SrAl₄O₇ (No. 15), P dopant on an O site (site 4 of 4), sublattice concentration 1/14 by HSE06 hybrid DFT → lattice constant a 13.47 Å, lattice constant b 9.122 Å, lattice constant c 5.569 Å, mean distance from the doped site to its 3 nearest neighbours 2.415 Å, change in volume per atom 3.696 %
TaPd2 (Immm), Ni substituting for Pd, 1 in 18 by optPBE-vdW → density of states within about 0.4 eV of the Fermi level 0.595 states/eV per atom